DFT results

BaLaPt8B2 (P6/mmm), neutral B vacancy, 36-atom cell, from the pure elements
functional: hybrid DFT (HSE06)
remark: doubtful: it includes the strain energy of another functional's geometry
formation energy: 1.31 eV

calcium carbonate (P-1, no. 2), neutral native carbon interstitial, 30-atom supercell, elemental reference states
functional: hybrid DFT (HSE06)
remark: doubtful: it includes the strain energy of another functional's geometry
formation energy: 4.31 eV

Y4Zn3Al (Pmmm), neutral C interstitial, 32-atom cell, from the pure elements
functional: SG4
remark: doubtful: it includes the strain energy of another functional's geometry
formation energy: -0.12 eV

Ba3Ti4O9 (R-3m), neutral Ti vacancy (site 1 of 2), 32-atom cell, from the pure elements
functional: DFT (r2SCAN)
formation energy: 2.29 eV